DFT results

Task: estimate the RPBE on rescaled r2SCAN geometries result for cleavage fracture on a (111) plane decorated with Sn_Ir substitutional defects in iridium (Ir) [Fm3̄m] (3.91 Sn per nm² or 1 per 4 primitive cells of the plane, neutral cell, cut between atomic planes 2.22 Å apart) (remark: not checked against measurements).
Answer: relaxed W_sep (total for the two surfaces) 3.12 J/m²

Q: What does RPBE on rescaled r2SCAN geometries give for cleavage through a sheet of Co on Ru sites in the (0001) plane of Ru [P63/mmc] (7.9 Co per nm² or 1 per 2 primitive cells of the plane, neutral cell, cut between atomic planes 2.13 Å apart) (remark: not checked against measurements)?
A: The relaxed W_sep (total for the two surfaces) is 4.57 J/m².